{"formula": "C16H20Mo6N6O22Zn", "sg": "P-1", "xc": "r²SCAN+rVV10", "layer thickness d (between outermost atomic centres) [Å]": 11.62, "stacking period per layer in the parent crystal [Å]": 9.40, "shortest interatomic distance between layers [Å]": 1.95}
{"formula": "MnGaBrCl4", "sg": "C2/m", "xc": "r²SCAN+U+rVV10", "layer thickness d (between outermost atomic centres) [Å]": 3.78, "stacking period per layer in the parent crystal [Å]": 5.99, "shortest interatomic distance between layers [Å]": 3.63}